Computed values

* α-cristobalite SiO2(101) with a single-silanol density of 4.9 nm⁻², reaction O-AlEt2* + H2O2 → O-AlEt(OOH)* + C2H6 (co-reactant's ligand exchange; following O-H* + AlEt3 → O-AlEt2* + C2H6; the grafted Al is bonded to one O and one OH of the surface), 1.63 nm² cell: transition-state theory on HSE06-D3(BJ)//r2SCAN+rVV10 with a CCSD(T) cluster correction (remark: r2SCAN+rVV10 missed its lab check on barriers) log10 of the rate of crossing the barrier in s⁻¹ (from the gas at 1 Torr, per free site, 100 °C) -0.4, log10 of the rate of crossing the barrier in s⁻¹ (from the gas at 1 Torr, per free site, 200 °C) -0.3, log10 of the rate of crossing the barrier in s⁻¹ (from the gas at 1 Torr, per free site, 300 °C) -0.2, log10 of the rate of crossing the barrier in s⁻¹ (from the gas at 1 Torr, per free site, 400 °C) -0.1, log10 of the rate constant of crossing the barrier in s⁻¹ (from the adsorbed state, 100 °C) 1.2, log10 of the rate constant of crossing the barrier in s⁻¹ (from the adsorbed state, 200 °C) 3.6
* single Sb adatom at a close-packed step of W(110): RPBE energy at the step's foot relative to the terrace -0.233 eV